formula  space group  system  theory  result
HfMoN2  P-3m1  P-3m1-type order, 8% pairs of dissimilar atoms  WC  density of states within about 0.4 eV of the Fermi level 0.415 states/eV per atom
spinel Ni3S4  -  ε_biax = -2.4% in the (001) plane  PBEsol  density of states within about 0.4 eV of the Fermi level 0.569 states/eV per atom; energy relative to the unstrained cell 11.35 meV/atom; mean in-plane stress, positive in tension -5.192 GPa